Calculated properties

With HSE, we obtain for KBaAu2H6 [C2/c] a calculated band gap with spin-orbit coupling of 0.00 eV.
Calculations on Fe5Co [P-3m1] with r²SCAN yield a states at the Fermi level per eV per atom of its element (Fe 3d) of 0.62 and a states at the Fermi level per eV per atom of its element (Co 3d) of 0.30.
With r2SCAN+U, we obtain for TlBi2CrO6 [R3] an electron effective mass of 0.73 m_e.
With r²SCAN, we obtain for YNb3(PO4)6 [R3] an elastic constant (C11) of 124 GPa, an elastic constant (C12) of 30.3 GPa, an elastic constant (C13) of 40.1 GPa, an elastic constant (C33) of 62.2 GPa, an elastic constant (C44) of 48.1 GPa and an elastic constant (C14) of -13.6 GPa.
Calculations on Zr4CuO2 [Cmcm, no. 63] with r²SCAN yield a formation energy of -1.70 eV/atom.
Calculations on CeHf3O8 [P1, no. 1] with r²SCAN yield an electrons per atom (filled shells, O 2p) of 4.9 and a band centre from the valence band top (filled shells, O 2p) of -2.22 eV.
With r2SCAN+rVV10 shifted to the HSE06 gap, we obtain for KTlAgCl3 [P21/m] a refractive index at long wavelengths of 1.84, an electronic permittivity of 3.40, a refractive index at 589 nm of 1.89, a birefringence at long wavelengths of 0.028, a birefringence at 589 nm of 0.039 and a Abbe number of 22.
With r²SCAN, we obtain for V-phase Mg2Cu6Al5 a calculated band gap of 0.00 eV.
With r2SCAN+U, we obtain for SrFeF5 [P21/c, no. 14] an electrons per atom (filled shells, Fe 3d) of 5.5, a band centre from the valence band top (filled shells, Fe 3d) of -4.90 eV, an electrons per atom (filled shells, F 2p) of 5.7 and a band centre from the valence band top (filled shells, F 2p) of -1.97 eV.
With r²SCAN, we obtain for Rb2NaAl6F21 [C2, no. 5] an electron mass (at 2° from a) of 0.55 m_e, an electron mass (along b) of 0.56 m_e and an electron mass (at 2° from the normal to the ab plane) of 0.58 m_e.
With r²SCAN, we obtain for ordered Sr1.5Ca0.5NpN3 [C2/m, no. 12] a hole mass (at 4° from the normal to the ab plane) of 7.6 m_e, a hole mass (along b) of 22 m_e and a hole mass (at 4° from a) of 41 m_e.
With r2SCAN+rVV10, we obtain for Ba2Ca2Sb2S [I4/mmm] an electron mass (in the ab plane) of 0.20 m_e and an electron mass (along c) of 1.3 m_e.
With r²SCAN, we obtain for Y3Zn2Al4 [C2/m, no. 12] a mean Bader basin volume (Y) of 16.7 Å³, a mean Bader basin volume (Zn) of 25.1 Å³ and a mean Bader basin volume (Al) of 21.6 Å³.
Calculations on C24H42As2Br2Pd [P-1, no. 2] with r2SCAN + spin-orbit coupling yield a valence spin splitting of 0.00 meV, a valence spin splitting coefficient α of 0.00 eV Å, a conduction spin splitting of 0.00 meV and a conduction spin splitting coefficient α of 0.00 eV Å.
Calculations on Sr2RhAuAl4 [Amm2, no. 38] with r²SCAN yield a states at Fermi level with spin-orbit coupling of 0.44 per eV per atom.
With r2SCAN+rVV10, we obtain for PtIr2Te6 [C2/m, no. 12] a mean Bader charge (Pt) of -0.46 e, a mean Bader charge (Ir) of -0.42 e and a mean Bader charge (Te) of 0.22 e.